Simulation summary

| Crystal | Case | Theory | Remark | I-Hf bond distance [angstrom] | Vertical position with respect to the top non-H surface atom prior to adsorption [angstrom] |
|---|---|---|---|---|---|
| O-covered Ir(111) (0.25 ML, fcc sites, 2×2) | I atom (bonded to Hf) of intact adsorbed HfI4, areal coverage of 0.98 per square nanometer | r2SCAN+rVV10 | partly dissociated, with a bond stretched by over 18%; at best metastable, as a reacted form is lower; a bond of the surface opens | 2.77 | 3.9 |